Simulation summary

Formula & Symmetry & Functional & Electron self-trapping energy [eV] & Depth of the self-trapped electron's level [eV] & Self-trapping energy of an electron on a metal or metalloid [eV] \\
\hline
YBiSc2(BO3)4 & P1 & r²SCAN & 1.31 & 2.99 & 1.31 \\
rhombohedral BiNaF6 & R-3, rhombohedral & r²SCAN & 0.96 & 2.29 & 0.96 \\